Simulation summary

Compound  Symmetry  Functional  Split-off energy of the valence edge in r2SCAN [eV]  Spin splitting at the valence edge in r2SCAN [meV]  Rashba coefficient of the valence edge in r2SCAN [eV Å]  Spin splitting at the conduction edge in r2SCAN [meV]  Rashba coefficient of the conduction edge in r2SCAN [eV Å]
Li$_{2}$ZrS$_{3}$  C2/c, monoclinic  r2SCAN with spin-orbit coupling  0.109  0.000  0.00  0.000  0.00